Computed values

Calculations on Te replacing Br in KIBr2 (space group R-3m) (substituted fraction x = 1/14) with PBEsol+D3(BJ) (remark: doubtful: it includes the strain energy of another functional's geometry) yield a substitutional energy of 1.38 eV.